DFT results

DFT (LDA) gives Sc5O2 (C2/m) a ρ of 3.84 g cm⁻³, a formation energy with respect to competing phases of 44 meV atom⁻¹ and a DOS at the Fermi level of 0.70 per eV per atom. DFT-r2SCAN gives CaCu₉Ga₂ (I4₁/amd) a ρ of 7.56 g cm⁻³, a formation energy with respect to competing phases of 26 meV atom⁻¹, a cohesive energy of the solid of 3.69 eV per atom and a DOS at the Fermi level of 0.37 per eV per atom.